SG4 gives a (001) slab of intermetallic Ti₅WRu₆ (about 13 Å thick ({110} on the underlying cubic axes)) a calculated bandgap energy of 0.0 eV.
HSE06@PBE predicts that the Cl1 Cs1 O3(112̄0) surface in R3m (12.7 Å film) has a valence band maximum below the vacuum level of 7.4 eV.
HSE06+D3 gives the titanium platinum selenide TiPtSe₄ in C2/m a mean layer spacing of 6.029 Å.
DFT-PBEsol gives a Cr_Mn center in calcium manganese oxide Ca₃Mn₂O₇ in Cmc2₁ (1 in 8) (remark: not the ground state) a substitutional energy of -0.3 eV.
DFT-HSE06 predicts that the tantalum ruthenium germanide TaRuGe in P6̄m2 has a mean density of states in a window of roughly ±0.2 eV centred on EF of 0.334 states/eV per atom and an average band velocity magnitude at EF of 8.442 10⁵ m/s.
DFT-HSE06 gives a (010) slab of intermetallic Y₃FeAg (about 8 Å thick (on the ordered crystal's own axes)) a calculated bandgap energy of 0.0 eV.
DFT (LDA) predicts that a Pt_Ru center in intermetallic Sc₄RuAg in P4/mmm (1 in 4) has a mean density of states in a window of roughly ±0.4 eV centred on EF of 1.330 states/eV per atom.
DFT-PBEsol gives La1 O1 Se2 Te1 in P4/nmm a volume of 23 Å^3/atom.
PET-MAD-S 1.6 (machine-learned potential) gives the (111) surface plane of magnesium indium nitride Mg₆In₂N in Fm3̄m (15.3 Å film) a surface energy of 0.6 J m⁻².
DFT-HSE06 predicts that the Al1 As1 Ga1 N1(100) surface in Pmn2₁ (5.2 Å film) has a calculated direct band gap of 1.909 eV.
DFT-PBEsol gives the (100) surface of In2Al3P3As2 in Imm2 (8.1 Å film) a calculated direct band gap of 1.534 eV.
DFT-PBEsol predicts that a S_Te (q = 0) center (next to 2 Mo and 1 W) in a sheet of Mo1 S2 Te2 W1 (36-atom cell) (remark: doubtful) has a valence band maximum below the vacuum level of 4.5 eV.
PET-OMat-S (machine-learned potential) gives intermetallic CaPd₂NiGa₄ in R3̄m a bulk modulus B0 of 75 GPa.
r2SCAN+SOC predicts that an O_N center (site 3 of 6) in C1 N6 Nb4 Ta3 in I4mm (8.33% O) has a mean density of states in a window of roughly ±0.4 eV centred on EF of 0.377 states/eV per atom.
BLYP gives the (110) surface plane of AgAlO₂ (silver aluminate) in I4̄2d (7.0 Å film) (remark: doubtful: it includes the strain energy of another functional's geometry) a surface energy of 1.0 J m⁻².
PBEsol+D3(BJ) predicts that the (100) surface plane of indium gallium antimonide In₅GaSb₆ in C2 (13.7 Å film) has a calculated direct band gap of 0.513 eV.